Computed values

α-sodium trioxovanadate(V), F dopant on an O site (2-fold site), 1 in 24
functional: hybrid DFT (HSE06)
lattice constant a: 10.74 Å
lattice constant b: 9.725 Å
lattice constant c: 5.892 Å
mean distance from the doped site to its 2 nearest neighbours: 1.941 Å
change in volume per atom: 1.151 %

ZrTi2Pt9 (P4/mmm), neutral Pt vacancy (site 3 of 4), 24-atom cell, from the pure elements
functional: hybrid DFT (HSE06)
remark: doubtful: it includes the strain energy of another functional's geometry
formation energy: 2.56 eV

BeCdHg3S5 (P1, No. 1)
functional: DFT (r2SCAN)
volume: 23.0 Å³ per atom

Rb2LiCoCl6 (P-3m1, No. 164), (11-20)-oriented surface, 10.3 Å film
functional: r2SCAN+rVV10
electron affinity: 5.17 eV

MnS (manganese monosulfide) (Cmc2_1, No. 36), N dopant on a S site, 1 in 16
functional: DFT (r2SCAN)
remark: doubtful: it includes the strain energy of another functional's geometry
substitution energy: 7.24 eV

zinc-blende ZnSe (F-43m), C substituting for Se, 6.25% C
functional: DD-r2SCANH
remark: doubtful: the cells may be in different spin or electronic states, so their differences needn't come from the stated change
calculated widest gap near the Fermi level: 2.311 eV
net spin moment of the cell: 0.250 μB
largest spin moment on one atom: 0.072 μB
lab value: undoped ZnSe (F-43m): band gap 2.6 eV (300 K)

Ca2Rh (Fm-3m, No. 225), (111)-oriented surface, 15.7 Å film
functional: DFT (PBEsol)
surface energy: 0.60 J/m²

WAs2 (Cmc21), (010) surface, 5.9 Å film
functional: MS-B86bl
remark: doubtful: it includes the strain energy of another functional's geometry
surface energy: 0.88 J/m²

ScZnRhO4 (Imma, No. 74), Ru dopant on a Rh site, 1 in 4
functional: DFT (PBEsol)
substitution energy: 0.32 eV

TiW2 (I4/mmm, No. 139), (001)-oriented surface, 4.7 Å film
functional: EAM (force field)
surface energy: 3.36 J/m²

SrGaSiH (P3m1), (11-20) surface, 8.3 Å film
functional: DFT (r2SCAN)
electron affinity: 3.31 eV

Ti4NO (I41md), (110) surface, 12.3 Å film
functional: DFT (PBEsol)
remark: doubtful: the cells may differ in a second way, such as a distortion that only some of them made, so their differences needn't come from the stated change
work function: 3.46 eV

In3GaAl2As6 (Cm), neutral Al vacancy (site 1 of 2), 36-atom cell, from the pure elements
functional: hybrid DFT (HSE06)
remark: doubtful: it includes the strain energy of another functional's geometry
formation energy: 4.82 eV

NiCuAl4 (P-3m1, No. 164), neutral Cu monovacancy, 24-atom cell
functional: DFT (PBEsol)
density of states within about 0.4 eV of the Fermi level: 0.406 states/eV per atom

AgCuCdSiTe4 (I-4, No. 82)
functional: r2SCAN+rVV10
formation energy: -0.19 eV per atom

La3Cu2Zn (P4/mmm)
functional: DFT (r2SCAN)
lattice constant a: 3.684 Å
lattice constant c: 11.05 Å
density: 6.745 g/cm³
mean distance to the nearest neighbour: 3.176 Å
shortest distance between two atoms: 3.161 Å

Li5Tl2 (R-3m, No. 166), Ag dopant on a Tl site, 1 in 8
functional: SevenNet-0 (machine-learned potential)
substitution energy: 0.24 eV

C11b molybdenum digermanide, Nb dopant on a Ge site, 1 in 18
functional: MACE-MPA-0 (machine-learned potential)
substitution energy: 0.45 eV

NiSbAs (Pmn2_1, No. 31)
functional: hybrid DFT (HSE06)
density of states within about 0.4 eV of the Fermi level: 0.315 states/eV per atom

Mg3Zn5CdSe9 (P31m, No. 157)
functional: DFT (PBEsol)
electron effective mass: 0.11 electron masses

CoCu2 (P-6m2, No. 187), (11-20)-oriented surface, 6.2 Å film
functional: PET-OMat-S (machine-learned potential)
surface energy: 1.87 J/m²

BaNi3 (P6_3/mmc, No. 194)
functional: PET-OMat-S (machine-learned potential)
formation energy: 0.00 eV per atom

SrNbO3 (R-3c, No. 167), (11-20)-oriented surface, 11.4 Å film
functional: DFT (r2SCAN)
mean distance to the nearest neighbour: 2.091 Å
distance between the film's outermost nuclei: 10.50 Å
shortest distance between two atoms: 1.877 Å

Ta2Mo5 (R-3m, No. 166), (0001)-oriented surface, 19.3 Å film
functional: MACE-MPA-0 (machine-learned potential)
surface energy: 3.10 J/m²

Ca4IrPt (C2/c, No. 15), (001)-oriented surface, 7.8 Å film
functional: MS-PBEl
remark: doubtful: it includes the strain energy of another functional's geometry
surface energy: 0.81 J/m²

In5Bi (R32, No. 155)
functional: HSE12s
density of states within about 0.2 eV of the Fermi level: 0.409 states/eV per atom

L12 Mn3Ge (Pm-3m), Cd substituting for Mn, 1 in 24
functional: DFT (r2SCAN)
lattice constant a: 3.802 Å
mean distance from the doped site to its 12 nearest neighbours: 2.765 Å
change in volume per atom: 1.353 %

W3Si5Ge (C2)
functional: optB88-vdW
energy of mixing from WSi2 and WGe2 in the P6222 structure: 19.57 meV/atom

TlO4Br (Pnma, No. 62), (001)-oriented surface, 7.6 Å film
functional: DFT (r2SCAN)
calculated band gap: 3.83 eV

NaCuZr2F11 (P-1, No. 2), neutral F monovacancy (site 5 of 6), 30-atom cell
functional: hybrid DFT (HSE06)
calculated gap between filled and empty levels: 0.092 eV
net spin moment of the cell: 1 μB
largest spin moment on one atom: 0.472 μB

GaAlBN3 (P21), Zn substituting for B, 1 in 6
functional: DFT (PBEsol)
remark: doubtful: the moment doesn't fit the electron count, so bands are partly filled on this k-mesh
calculated widest gap near the Fermi level: 3.420 eV
calculated gap between filled and empty levels: 0.000 eV

HgIn2PbBr4 (C2/m, No. 12)
functional: SevenNet-l3i5 (machine-learned potential)
remark: doubtful: it relaxed to a cell whose proportions differ from the given one's by over 8%
shear modulus (Hill average): 3.95 GPa
Young's modulus (Hill average): 9.72 GPa
highest zone-centre vibration of the computed cell: 114.7 cm⁻¹
Poisson's ratio (Hill average): 0.231
longitudinal speed of sound in a polycrystal: 1.441 km/s
transverse speed of sound in a polycrystal: 0.852 km/s